[PBEsol ΔSCF on r2SCAN+rVV10 geometries] pristine α-Al2O3(0001), surface Al atom (bonded to 3 O, and to C of the adsorbate; 0.4 Å above the adsorbate-free surface's top heavy atom) beside intact adsorbed ZnEt2, coverage 0.73 per nm² (remark: its lab check passed, but had no case like this; at best metastable, as a reacted form is lower): Al 2p3/2 core-level shift with respect to the substrate line = 0.00 eV
[RPBE ΔSCF on r2SCAN+rVV10 geometries] clean (110) surface of RuAl, Al atom (in AlCl2; bonded to 2 Cl, and to 2 Ru of the surface) of reacted AlCl3 (split into AlCl2 (on Ru) and Cl (on Al and Ru)), coverage 1.00 per nm² (remark: its lab check passed, but had no case like this; other products may be lower): Al 2p3/2 core-level shift with respect to the substrate line = 1.62 eV